Computed values

gas-phase reaction Ti(NMe2)3(NC4H8) → Ti(NMe2)3 + NC4H8, NC4H8: pyrrolidino; CCSD(T)//PBE0-D3(BJ) (remark: not checked against measurements); BDE at 298 K 347.5 kJ/mol